Computed values

Fm-3m Al(100) on P213 CoSi(100), fit 3; r2SCAN+rVV10; work of separation: 2.77 J/m²; shortest distance across: 2.27 Å; contact potential: -0.0664 eV